DFT results

We ran r2SCAN+rVV10 with HSE06 band edges on a holmium dopant on an indium site in chalcopyrite In0.5Al0.5As (No. 122) (optimal growth conditions for forming the defect) and found that its midgap formation energy is 1.72 eV.
When tetragonal BeCu2S4Si(001) surface (No. 121) (top layer a half-occupied layer of Cu, then 2 S) is calculated with r2SCAN, the onset of empty surface states below the bulk CB edge is 0.10 eV and the tensile surface stress τ averaged over in-plane directions is -0.7 N/m.
We ran r2SCAN on the (101) surface plane of tetragonal BaMn2Sn2 intermetallic (No. 139) (top layer a half-occupied layer of Ba, then Mn) and found that its local moment on the manganese atoms nearest the surface is 4.20 Bohr magnetons.
When olivine-type Mg2S4Si(121) surface (top layer S, then 2 S) is calculated with r2SCAN, the calculated surface band gap is 2.67 eV.